[DFT-r2SCAN] zinc-blende GeSi (F-43m), W on Ge's site, ordered model, neutral, 2 unpaired electrons: W self-force constant (same in all directions) = 16.5 eV/Å²
[DFT-r2SCAN] Si (silicon), H at an interstitial site paired with N at an interstitial site (Hᵢ–Nᵢ), charge 0, C1 symmetry, local vibrational mode: the 4th highest of 4 (remark: the structure may be metastable in r2SCAN): change in harmonic vibrational frequency on ¹⁵N labelling of the ¹⁴N atom of the defect = -5.7 1/cm
[DFT-r2SCAN] an O vacancy near the interface of amorphous SiO2 on amorphous InGaZnO4, 1.6 Å into the amorphous SiO2 from interface 1, total charge 0, reaction: the O vacancy + H2 → 2 H on its cations (remark: one path at one site in one model; the bonds that change differ from those named; may include a change elsewhere in the stack; not checked against measurements): activation barrier in the forward direction = 1.68 eV, reverse barrier = 2.08 eV, ΔE = E_final − E_initial = -0.40 eV
[PBEsol ΔSCF on r²SCAN+rVV10 geometries] adsorbate-free Al (111) facet, C atom (bonded to 2 C and N) of intact adsorbed aniline, adsorbed at an areal density of 0.91/nm² (remark: not checked against measurements): core-level C 1s binding-energy shift (relative to C bonded to N and 2 C in gaseous aniline, after adding the adsorbate-free surface's work function) = -1.21 eV